First-principles data

Compound	Symmetry	Theory	Result	experimental value
Zn2Pb4Se5Te	P3m1	r2SCAN meta-GGA	volumetric mass density 6.137 g/cm³; mean nearest-neighbour distance 2.728 Å; lattice parameter a 4.149 Å; c-axis length 26.90 Å; Pb-site bond length averaged over the 4 nearest neighbours 3.028 Å	-
CdSnO3	R32	GGA-PBEsol	volumetric mass density 7.150 g/cm³; mean nearest-neighbour distance 2.115 Å; lattice parameter a 5.581 Å; c-axis length 14.42 Å; Cd-site bond length averaged over the 6 nearest neighbours 2.331 Å	CdSnO3 (perovskite type, Pnma): density = 7.615 g/cm³ (X-ray cell volume)
Pb2Rh2U	I4/mmm	GGA-PBEsol	volumetric mass density 13.12 g/cm³; mean nearest-neighbour distance 2.771 Å; lattice parameter a 4.261 Å; c-axis length 11.96 Å; Pb-site bond length averaged over the 5 nearest neighbours 2.683 Å	-
MoWNbS6	Cm	r2SCAN+rVV10	volumetric mass density 5.659 g/cm³; mean nearest-neighbour distance 2.410 Å; lattice parameter a 12.30 Å; lattice constant b 3.240 Å; c-axis length 9.639 Å; β (conventional cell) 120.3 degrees	-